FNS (P1) by r2SCAN, on the structure from r2SCAN+D4 => r2SCAN electronic dielectric constant ε∞ 2.73
F6FrTi2 (C2/c) by r2SCAN+U => magnetization M 0.3 μB per atom
Ge3LaOs4Ta (I4mm) by DFT-r2SCAN => heat of formation -0.3 eV/atom
Dy2O2Te (dysprosium oxide telluride) (P-3m1) by DFT-PBE => heat of formation -2.9 eV/atom
KNi2SeTe (P4/mmm) by DFT-r2SCAN => calculated density 5.47 g/cc, formation energy with respect to competing phases 35 meV atom⁻¹, cohesive energy (E_coh) 3.54 eV/atom, electronic DOS g(EF) 0.45 per eV per atom
MnTiO3 (R3c), start: HSE06 by G₀W₀@HSE06 => Eg (G0W0/HSE06) 3.98 eV, spin-conserving Eg^dir (G0W0/HSE06) 4.00 eV, energy separation between spin-up and spin-down conduction band minima from one-shot GW on HSE06 0.00 eV, VBM spin splitting (G0W0, HSE06 starting point) 0.00 eV
Ag3BaP3Ra2 (P-62m) by DFT-r2SCAN => magnetization M 0.0 μB per atom
CsAsF6 (caesium hexafluoroarsenate) (R-3m) by DD-r2SCANH with spin-orbit coupling => computed electronic band gap 12.6 eV